According to r2SCAN+rVV10, the band of the bend of GeH bonded to Ge and two Si (2 modes per cell) at the reacting site after the step SiH2Cl2(g) → SiHCl2* + H* (at the two atoms of one dimer (bare Ge and bare Ge)) on bare Si(001)-2×1 (slab model with a cell area of 2.4 nm²) (remark: the product may have lower forms) has an intensity-weighted mean harmonic frequency of 565 1/cm and a harmonic frequency ω of the deuterated analog (D for H) of 403 1/cm.
At the rev-vdW-DF2 level, the band of the bend of OH bonded to Si (the 3rd highest in wavenumber of 3 such; one mode per cell) at the reacting site after the step O-H* + SiMe2(NMe2)2 → O-SiMe2(NMe2)* + HNMe2 on (101)-oriented alpha-cristobalite SiO2 with 4.9 Q3 Si-OH surface sites per nm² (slab model with a cell area of 1.6 nm²) (remark: such values missed their lab check in r2SCAN+rVV10; the product may have lower forms) shows a harmonic frequency ω of 931 1/cm.